DFT results

compound; space group; system; method; ΔE_f [eV]
rutile titanium(IV) oxide; P42/mnm; neutral vacant O site, in the oxygen-rich limit, using a cell of 24 atoms; DFT-LDA; 5.3